First-principles data

- BiGa3Pt4Ca2 in P-4m2: DFT (r2SCAN) enthalpy of formation -0.81 eV per atom
- Ga2ZnCuBa in I-4m2: DFT (r2SCAN) enthalpy of formation -0.31 eV per atom
- BaZn2Ge2 in I4/mmm: DFT (r2SCAN) enthalpy of formation -0.36 eV per atom
- SnGa in Cmcm: DFT (r2SCAN) enthalpy of formation 0.14 eV per atom
- AlZrHf in P63/mmc: DFT (r2SCAN) enthalpy of formation -0.34 eV per atom
- In2UBr4Cl2 in C2/m: r²SCAN+U enthalpy of formation -1.37 eV per atom
- Ag2Mg5Ca in Immm: DFT (r2SCAN) enthalpy of formation -0.13 eV per atom
- Al7Cu16Yb6 in Fm-3m: DFT (r2SCAN) enthalpy of formation -0.33 eV per atom
- Sr8ZnSn2 in C2/m: DFT (r2SCAN) enthalpy of formation -0.39 eV per atom
- Au6Cu6Sc in Immm: DFT (r2SCAN) enthalpy of formation -0.21 eV per atom
- ScHf5Ir6 in Immm: DFT (r2SCAN) enthalpy of formation -0.99 eV per atom
- Ta2Se3 in C2/m: DFT (r2SCAN) enthalpy of formation -0.86 eV per atom